When an H atom (of a hydroxyl; nearest O at 0.976 and 1.80 Å; its O has In at 2.12 Å (which has 6 O), In at 2.26 Å (6 O)) at interstitial H (charge +1; as a hydroxyl; nearest metals Ga at 2.5 Å, In at 2.6 Å, In at 2.7 Å, In at 2.8 Å and In at 2.8 Å) in amorphous In-Ga-Zn-O (In:Ga:Zn = 3:2:1) is calculated with HSE06 on r2SCAN geometries (remark: such values missed their lab check, which had only other elements; a learned potential made the glass), the C_Q(²H) is 0.255 MHz and the EFG tensor asymmetry is 0.01.
We ran LAK on r2SCAN geometries on an H atom (neighbours Ga at 1.56 Å (which has 3 O); nearest O at 2.44 and 2.55 Å) at an O vacancy with one H 2.9 Å away (charge -1; as H on metal; the missing O was bonded to 3 Ga; the metals nearest to the vacant site are Ga at 1.6 Å, Ga at 1.6 Å, Ga at 2.1 Å, Ga at 3.4 Å and Ga at 3.4 Å) in amorphous GaZnO_x (Ga/Zn = 5/1) (remark: such values missed their lab check, which had only other elements; a learned potential made the glass; metals trap two of the electrons) and found that its C_Q(²H) is 0.073 MHz and its EFG tensor asymmetry is 0.05.
When an H atom (of a hydroxyl; nearest O at 0.966 and 2.72 Å; its O has Zn at 2.07 Å (which has 3 O), In at 2.24 Å (6 O), Zn at 2.25 Å (5 O)) at interstitial H (charge -1; as a hydroxyl; nearest metals Zn at 2.6 Å, Zn at 2.7 Å, In at 2.7 Å, Ga at 3.0 Å and Zn at 3.2 Å) in amorphous In-Ga-Zn-O (In:Ga:Zn = 2:1:2) is calculated with HSE06 on r2SCAN geometries (remark: such values missed their lab check, which had only other elements; a learned potential made the glass; it may ionize in a larger cell; metals trap two of the electrons, and in HSE06 such forms are almost never as stable as charge +1; includes a lasting rearrangement of the glass), the C_Q(²H) is 0.307 MHz and the EFG tensor asymmetry is 0.04.
We ran HSE06 on r2SCAN geometries on an H atom (neighbours In at 1.72 Å (which has 4 O); nearest O at 2.44 and 2.89 Å) at an O vacancy holding two H (charge 0; as two H on metals; the missing O was bonded to 2 In and 1 Ga; nearest metals Ga at 1.9 Å, In at 2.0 Å, In at 2.1 Å, In at 3.4 Å and In at 3.8 Å) in amorphous InGaO_x (In/Ga = 2/1) (remark: such values missed their lab check, which had only other elements; a learned potential made the glass; the structure isn't a minimum in HSE06; includes a lasting rearrangement of the glass) and found that its C_Q(²H) is 0.057 MHz and its EFG tensor asymmetry is 0.12.